Formula  Space group  System  Method  Electronic density of states near the Fermi level (within about 0.2 eV) [states/eV per atom]
TiVGe2  Imm2  (100) surface, 9.5 Å film  DFT (PBEsol)  0.776
hexagonal TiB₂(112̄0)  -  film thickness 7.5 Å  DFT (PBEsol)  0.447